First-principles data

When a Ga atom (with a share of the trapped electrons; neighbours O at 1.90, 1.93 and 1.94 Å; nearest metal Zn at 2.49 Å; 3.8 Å from the defect) at an O vacancy (charge 0; the missing O was bonded to 2 Ga and 1 Zn; nearest metals Ga at 2.3 Å, Zn at 2.7 Å, Ga at 3.1 Å, Ga at 3.2 Å and Zn at 3.5 Å) in amorphous InGaZnO4 is calculated with LAK ΔSCF on r²SCAN geometries (remark: not checked against measurements; a learned potential made the glass; includes a lasting rearrangement of the glass), the ΔEB(Ga 2p) with respect to the pristine-film Ga average is -0.75 eV.